DFT results

1. Cs2CdHgBr6 [Fm-3m]: PBE+D3(BJ) formation energy -1.37 eV per atom